First-principles data

Ru (101̄2) grain boundary with substitutional C at the loose site in a 2-fold supercell / r2SCAN meta-GGA / grain-boundary free volume: 0.556 Å / specific grain boundary resistance: 0.726 fΩ m²
oxygen adsorbed on Al(111) after dosing 10 L O₂ at 450 K / kinetic Monte Carlo on the mean of r²SCAN and BEEF-vdW (remark: a bulk oxide is more stable) / oxygen surface coverage: 0.61 ML
Σ13(320) Mo grain boundary with C at interstitial site 1 / r²SCAN (CP2K, on a learned potential's structure, transmission mesh ang: 130) / specific grain boundary resistance: 0.695 fΩ m²
Σ19(331) boundary in copper / LDA (CP2K, unrelaxed, basis: double-ζ polarised, mesh ang: 28, transmission mesh ang: 130) / specific grain boundary resistance: 0.205 fΩ m²